crystal & case & theory & remark & ionisation energy [eV] \\
\hline
Sb2Se2Te & free-standing 2D crystal & revPBE & doubtful & 4.8 \\
WSSe & free-standing 2D crystal & DFT-PBEsol & doubtful & 5.8 \\
In6TeS5 & free-standing 2D crystal & HSE06@PBE & doubtful & 6.8 \\
BiSbSe2Te & free-standing 2D crystal & HSE03 & - & 5.8 \\
In2S3 & sheet & DFT-PBEsol & - & 5.9 \\
MoWSe3Te & free-standing 2D crystal & DFT (LDA) & doubtful & 5.6 \\
Sb2Te3 & free-standing 2D crystal & DFT-PBEsol & - & 4.9 \\
GaSe & free-standing 2D crystal & DFT-PBE & - & 5.8 \\
Sb2SeTe2 & free-standing 2D crystal & DFT (LDA) & doubtful & 5.1 \\
ZrS2 & free-standing 2D crystal, +1.5% uniaxial strain along a shortest lattice vector & WC & - & 6.3 \\
Zn2NBr & free-standing 2D crystal & HSE06@PBE & doubtful & 5.2 \\
Bi4S3Se3 & sheet & TPSS & - & 5.8 \\
BiSbSe3 & free-standing 2D crystal & HSE06@PBE & - & 5.9 \\
WS2 & sheet, on the lattice of WSe2 & HSEsol & - & 5.9 \\
CoCl2 & sheet & DFT-PBE & - & 6.1 \\
TiZrHfSe6 & free-standing 2D crystal & DFT-PBE & - & 5.4 \\
Si3H & free-standing 2D crystal & DFT-HSE06 & - & 5.0 \\
GaIn5Te4Se2 & free-standing 2D crystal & DFT-HSE06 & - & 6.0 \\
Sn3PbS2Se2 & sheet, +0.75% biaxial strain in its plane & DFT-PBEsol & doubtful & 4.5 \\
CaI2 & free-standing 2D crystal & DFT-HSE06 & - & 7.3 \\
BN & sheet, -1.2% uniaxial strain along a shortest lattice vector & DFT-PBE & - & 5.8 \\
MoWSe2Te2 & free-standing 2D crystal & HSE03 & doubtful & 5.0 \\
GaFeO2I2 & free-standing 2D crystal & PBE+U & doubtful & 5.2 \\
PbSnAs2 & sheet & DFT-PBEsol & doubtful & 4.3 \\